Simulation summary

Formula & Space group & System & Method & Result \\
\hline
BiAlNaH & P6₃mc & - & r2SCAN & lowest ω_opt(Γ) (< 0 if imaginary) 32.09 cm⁻¹ \\
Sr2SiGeO6 & P21 & on the lattice of Ba2SiGeO6 & PBEsol & lowest ω_opt(Γ) (< 0 if imaginary) 42.68 cm⁻¹; average high-frequency dielectric constant 2.938; polarization-averaged long-wavelength refractive index 1.714 \\
TiHfGe₄ & Amm2 & biaxially strained by +1.2% in the (001) plane & r2SCAN & lowest ω_opt(Γ) (< 0 if imaginary) 88.53 cm⁻¹ \\
Nb₂KRbO₆ & R3m & - & r2SCAN & lowest ω_opt(Γ) (< 0 if imaginary) 154.4 cm⁻¹; average high-frequency dielectric constant 4.780; polarization-averaged long-wavelength refractive index 2.186; signed birefringence (n_ε − n_ω) -0.117 \\